Computed values

We ran ωB97M-V//ωB97X-D3(BJ) on the gas-phase ligand exchange HfH(CH3O)3 + SiH4 → HfH2(CH3O)2 + SiH3OCH3 and found that its Eckart tunneling factor at the highest transition state (100 °C) is 1, its Eckart tunneling factor at the highest transition state (200 °C) is 1, its Eckart tunneling factor at the highest transition state (300 °C) is 1 and its Eckart tunneling factor at the highest transition state (400 °C) is 1.

We ran DFT-PBEsol on the band of the bend of OH bonded to Ru (mixed with the torsion of OH bonded to Si; one mode per cell) at the reacting site after the step O-Ru(C5H5)(CO)2* + H2O → O-Ru(OH)(CO)2* + CpH (earlier: RuCpEt(CO)2 binds at O-H and loses Et as C2H6) on α-cristobalite SiO$_2$(101) surface with 4.9 single silanol groups per nm² (simulation cell of 1.6 nm²) (remark: not checked against measurements; the product may have lower forms) and found that its infrared intensity (per cell, field normal to the surface) is 32 km/mol.

When the etch step *AlF + *O + HF(g) + H2O(g) → *AlF-F + *O-H + H2O(g) (HF splitting its H-F bond over AlF and O, with H2O as the proton's relay) on amorphous Al$_2$O$_3$ surface with 7.2 fluorine atoms per square nanometer (one Al at the site, coordinated before reaction to one F (1.78 Å) and four O (1.80, 1.88, 1.88, 1.88 Å), cell area 1.11 nm²) is calculated with r2SCAN+rVV10 (remark: one patch of a glass that a learned potential made; one site of one small amorphous model; the saddle covers only a later part of the step; the surface is metastable, as it has a lower form), the zero-point correction to the activation barrier (from the start of the path) is 0.00 eV and the zero-point correction to the transition-state energy (relative to the separated reactants) is 0.20 eV.

We ran r2SCAN+rVV10 on monoclinic (P21/c) HfO2 with La on 6.25% of the cation sites and compensating vacancies on 1.56% of the O sites, with the dopants filling adjacent cation planes in turn, normal to the polar phase's b axis (stress-free, Hf30La2O63 cell) (remark: not checked against measurements) and found that its energy relative to the polar Pca21 phase is -22.4 meV per formula unit.

When atomic Cl adsorbed on hydroxylated wurtzite ZnO(0001), with 5.6 bridging OH per nm² (θ = 0.92 nm⁻²) is calculated with RPBE-D3//r2SCAN+rVV10 (remark: not checked against measurements; a self-trapped state could be lower; the gap nearly closes, so it's sensitive to the cell and method; the slab has an unscreened polarization field; a bond of the surface opens), the adsorption energy (negative if bound) is -2.33 eV and the adsorption energy (against half a free Cl2 molecule) is -1.04 eV.

We ran r2SCAN molecular dynamics on one impact of a neutral 25 eV Cl atom on dimerized Si(100) (2×1) with a single Br chemisorbed on every dimer atom (normal incidence at 0 K, aimed 0.1 Å off the highest Si, the path missing an Br 2.1 Å above the top by 0.77 Å and a top-level Si by 0.10 Å) (remark: one trajectory, not a mean) and found that its kinetic energy of the atoms that stay (at the run's end, after 603 fs) is 5.01 eV, its gain in potential energy (at the run's end, after 603 fs) is 9.82 eV and its energy carried off by the damping that stands for the surrounding solid (at the run's end, after 603 fs) is 7.19 eV.

When an O atom (bonded to 4 In at 2.11 to 2.24 Å) in glassy In$_2$O$_3$ (quenched structure 5, no defects) is calculated with LAK on r2SCAN geometries (remark: such values missed their lab check; a learned potential made the glass), the quadrupole coupling C_Q of ¹⁷O is -1.97 MHz.

We ran transition-state theory on r2SCAN+rVV10 on the reaction Sn-O + HF → Sn-F + H-O of one molecule with one Sn-O bond in ZnSnO$_3$ with an amorphous structure (breaking one 2.05 Å bond, chosen for its low saddle-point energy, between an attacked Sn with 6 O ligands and a leaving O linking 3 Sn at 109° and 144° to the bond) (remark: not checked against measurements; a learned potential made the glass; the search is unsure in glasses with a metal; rough, as the saddle's unstable mode wasn't resolved; the attacked bond doesn't fully break; the energy may include a settling of the glass; no tunnelling or back reaction) and found that its log10 of the rate per bond in s⁻¹ (in equilibrium with the gas at 1 bar, 400 °C) is 6.0 and its log10 of the rate per bond in s⁻¹ (in equilibrium with the gas at 1 bar, 900 °C) is 5.7.

When vacancy-compensated Mg-substituted B1-AlN (dopant cation fraction 18.8%, 6.25% of N sites empty) (no applied stress, one SQS realization with cell contents Al$_{39}$Mg$_9$N$_{45}$) is calculated with r2SCAN+rVV10, the mean Bader charge of Al is 2.52 e, the mean Bader charge of Mg is 1.71 e and the mean Bader charge of N is -2.53 e.

We ran DFT (r2SCAN) on Li on Ga's site next to interstitial F in wurtzite GaN (P63mc) (net spin 1 μB at charge 0 and 0 μB at charge -1) (remark: the same atoms are lower as another defect; such barriers missed their lab check, and real ones can be far lower) and found that its classical capture barrier from the configuration-coordinate curves (electron capture at charge 0) is 0.53 eV.

We ran rev-vdW-DF2 on the elementary step Ru(dmpd)2* → Ru(CH$_3$C(CH)CHC(CH$_2$)CH$_3$)(dmpd)* + H* on CO-precovered Ru(10$\bar{1}$5) (5.9 CO/nm²) (1.69 nm² cell, dmpd: 2,4-dimethylpentadienyl) (remark: this method missed its lab check on clean surfaces' barriers) and found that its activation barrier from the adsorbed reactant is 0.03 eV.

When a C atom (bonded to 3 H and C; one of 2 alike) of intact adsorbed acetylacetone (enol) on clean Ta(110) (θ = 0.81 nm⁻²) is calculated with RPBE ΔSCF on r2SCAN+rVV10 geometries (remark: its lab check passed, but had no case like this), the core-level C 1s binding energy (from the Fermi level, calibrated to one measured line) is 285.00 eV.

We ran r2SCAN+rVV10 on an antipolar Pbca Hf$_{0.5}$Zr$_{0.5}$O$_2$ (211) slab in vacuum (5 cation layers) (indexed on a 10.0 × 5.2 × 5.1 Å cell, Hf and Zr in alternate planes, in-plane lattice relaxed, with areas as cut, bare) (remark: not checked against measurements; the k-mesh can miss a band edge) and found that its electron affinity (from the bulk band edge, face with the higher vacuum level) is 3.05 eV and its electron affinity (from the bulk band edge, face with the lower vacuum level) is 2.99 eV.

We ran PBEsol ΔSCF on r2SCAN+rVV10 geometries on a C atom (bonded to 3 H and C; one of 3 alike) of intact adsorbed GaEt3 on bare monoclinic HfO2(001) (coverage 0.95 per nm²) (remark: its lab check passed, but had no case like this; the surface is metastable, as it has a lower form) and found that its core-level C 1s binding energy (from the vacuum level of the adsorbate-free surface, calibrated to one measured line) is 289.78 eV.

We ran r2SCAN with a full core hole on an O atom (neighbours Zn at 1.99 Å (which has 3 O), Zn at 2.01 Å (4 O), In at 2.14 Å (5 O), In at 2.19 Å (6 O); 3.48 Å from the defect) at an O vacancy (charge +2; the missing O was bonded to 2 In and 1 Zn; nearest metals In at 2.1 Å, Zn at 2.2 Å, In at 2.3 Å, Zn at 2.6 Å and Zn at 3.2 Å) in amorphous InZnO_x (In/Zn = 1/2) (broadening width 1 eV, energies corrected to reproduce the experimental peak in ZnO) (remark: such values missed their lab check; a learned potential made the glass) and found that its onset of the O K-edge absorption (where the cross-section reaches 0.25 Mb) is 531.40 eV, its centroid of the O K-edge absorption (over 528 to 548 eV) is 538.47 eV, its peak energy of the O K-edge absorption (1st of 3 peaks) is 533.8 eV, its peak energy of the O K-edge absorption (2nd of 3 peaks) is 537.0 eV and its peak energy of the O K-edge absorption (3rd of 3 peaks) is 540.4 eV.

We ran G0W0@ωB97X-D3(BJ)//ωB97X-D3(BJ) on gaseous Mo(O)HCl (name: chlorohydridooxomolybdenum) (remark: not checked against measurements) and found that its binding energy of occupied level 7 (counted from the highest, with levels of like energy grouped) is 13.2 eV, its binding energy of occupied level 8 (counted from the highest, with levels of like energy grouped) is 13.5 eV, its binding energy of occupied level 9 (counted from the highest, with levels of like energy grouped) is 14.3 eV, its binding energy of occupied level 10 (counted from the highest, with levels of like energy grouped) is 14.8 eV, its binding energy of occupied level 11 (counted from the highest, with levels of like energy grouped) is 24.8 eV and its binding energy of occupied level 12 (counted from the highest, with levels of like energy grouped) is 28.9 eV.